Calculated properties

Formula, Space group, Case, Method, Remark, Result
Li2PdTeO6, R3, "neutral Pd vacancy, 40-atom cell, from the pure elements", GGA-PBEsol, -, formation energy 6.66 eV
InGa4P4As, Imm2, "Mg substituting for Ga (site 3 of 4), 1 in 12", GGA-PBEsol, -, substitution energy 0.60 eV
Hf2VSnS8, "P2/m, monoclinic", "neutral hafnium-site vacancy, 36-atom cell", rVV10, "doubtful: the moment doesn't fit the electron count, so bands are partly filled on this k-mesh", density of states within about 0.4 eV of the Fermi level 0.326 states/eV per atom; spin polarisation near the Fermi level -9.79 %; net spin moment of the cell 0.839 μB; largest spin moment on one atom 0.173 μB
Rb6AlSb3, "P21/m, monoclinic", "silicon-on-aluminum substitution, 1 in 4", HSE06 hybrid DFT, doubtful, net spin moment of the cell 1 μB
Co2AgCu (11-20), "R-3m, rhombohedral", 6.5 Å film, HSE06 hybrid DFT, -, calculated band gap 0.00 eV
CuBSSe, "Cc, monoclinic", -, PBEsol+D3(BJ), -, mean electron effective mass 0.41 m_e
Na2MnNiO4, "P2/m, monoclinic", "neutral manganese-site vacancy, 32-atom cell", HSE06 hybrid DFT, -, calculated widest gap near the Fermi level 1.832 eV; calculated gap between filled and empty levels 1.832 eV; net spin moment of the cell 13 μB; largest spin moment on one atom 3.001 μB
CaY5Ag3, "Amm2, orthorhombic", -, r2SCAN meta-GGA, -, energy of mixing from Ca2Ag and Y2Ag in the P-62m structure 29.57 meV/atom